First-principles data

With r2SCAN on r2SCAN+rVV10 geometries, we obtain for a Ru atom (in C14H18Ru; bonded to H and 6 C, and to 3 Ru of the surface) of reacted Ru(EtCp)2 (rearranged) on bare Ru(0001) surface (coverage 0.99 per nm²) (remark: other products may be lower) a Bader charge on Ru in the ground state of 0.49 e, a q_Bader(Ru) with the core hole (hole charge included) of 0.15 e and a change in adsorbate Bader electron population from the ground state to the core-hole state (overestimates electron transfer) of 1.04.